A thin (100)-oriented layer of barium monosilicide (thickness t ≈ 8 Å) was studied in PBE, where its a-axis lattice constant equals 4.149 Å, its unit-cell parameter b equals 12.12 Å, its average distance from each atom to its closest neighbor equals 2.917 Å and its out-of-plane distance between the outermost atoms equals 4.861 Å.

Within r2SCAN, Si₂GeSn [#156] is found to have an a-axis lattice constant of 4.074 Å and a c of 13.46 Å.